As measured, SrSe (Fm-3m) has a zone-centre TO phonon of 141 cm⁻¹. At the PBE0 level, rock-salt SrSe (Fm3̄m, No. 225) shows a TO phonon at Γ of 134 cm⁻¹.
At the BEEF-vdW level, Fe7C3 (Pnma) shows a net magnetic moment of 1.30 μB per atom.
According to r2SCAN+rVV10, MgCr2O4 (Fd-3m) has a cohesive energy of 5.64 eV per atom.
According to revPBE+D3, monoclinic CsH₂PO₄ (P2₁/m, No. 11) has a computed least direct gap of 5.54 eV.